Simulation summary

compound  space group  theory  volume [A^3/atom]
Ti2Co6B  Fm-3m  PBEsol  11
PtCuAl  P-3m1  EAM (force field)  14